Simulation summary

When Ba7Se5S (space group Cmcm) is calculated with r2SCAN+rVV10, the calculated energy gap is 0.0 eV.